Computed values

At the vdW-DF-cx level, a sheet of 12H-CdI2 (space group P-3m1) (3 layers) shows an ionization potential of 6.41 eV. At the HSE06+D3(BJ) level, an atomically thin sheet of VMo2Se5Te (space group Cm) (2 ML) (remark: doubtful) shows an ionization potential of 5.84 eV.